Calculated properties

[EAM (force field)] Ni4 Pt1(110) surface (space group I4/m), 8.0 Å thick: surface energy per unit area = 2.37 J/m2
[HISS] C1 V3(010) surface (space group Pnma), 13.1 Å thick: average DOS within approximately ±0.2 eV of the Fermi level = 0.490 states/eV per atom
[hybrid DFT (HSE06)] Ir4 Ru1 Sc6 (space group Immm): enthalpy of formation = -1.04 eV per atom
[hybrid DFT (HSE06)] MoSn4S10 (space group C2/m), sheet, 1 layer: valence band maximum below the vacuum level = 6.80 eV
[HSE12s] MgAg8Sn2 (space group C2/m), (110) surface, 11.8 Å film: average DOS within approximately ±0.2 eV of the Fermi level = 0.297 states/eV per atom
[PET-OMAD-S (machine-learned potential)] N6 S1 Te2 Zr6 (space group P-31m) (remark: doubtful: the cell and its end members may not have kept one structure): alloy formation enthalpy from the P-3m1 parent compounds Zr2N2Te and Zr2N2S = 39.45 meV atom⁻¹
[hybrid DFT (HSE06)] Ga2GeO5 (space group Pnnm), Sn substituting for Ga (6-fold site), 1 in 8: calculated width of the largest electronic gap close to EF = 3.781 eV, calculated energy of the lowest unoccupied state relative to the highest occupied state = 0.000 eV
[DFT (r2SCAN)] Pt9 Sn1 Zn2 (space group P4/mmm), substitutional gold impurity at the platinum site (Au_Pt) (site 1 of 4), substituted fraction x = 1/18: lattice parameter a = 3.962 Å, lattice parameter c = 11.76 Å, average nearest-neighbor distance at the 12-coordinate dopant site = 2.849 Å, relative change in volume per atom = 0.689 %